[r2SCAN+rVV10] amorphous aluminum yttrium oxynitride (Y/(Al+Y) = 0.47, N/(N+O) = 0.35) (remark: a learned potential made the glass): harmonic lattice specific heat CV at 100 K = 0.198 J/(g K), harmonic lattice specific heat CV at 150 K = 0.314 J/(g K), harmonic lattice specific heat CV at 200 K = 0.409 J/(g K), harmonic lattice specific heat CV at 250 K = 0.482 J/(g K), harmonic lattice specific heat CV at 300 K = 0.538 J/(g K), harmonic lattice specific heat CV at 400 K = 0.611 J/(g K)
[r2SCAN+rVV10] amorphous Ge48Se32S20 (remark: a learned potential made the glass; this method failed its lab check; its conductivities tend to be low): thermal conductivity at 300 K from Allen-Feldman theory = 0.208 W/(m·K), thermal diffusivity at 300 K = 0.137 mm²/s
[r2SCAN+rVV10] a-Te0.85Sn0.15 (remark: a learned potential made the glass): harmonic lattice specific heat CV at 500 K = 0.196 J/(g K), harmonic lattice specific heat CV at 600 K = 0.196 J/(g K)
[r2SCAN+rVV10] amorphous As47Te53 (remark: a learned potential made the glass): electronic contribution to the dielectric constant = 16.4, static relative permittivity = 28.7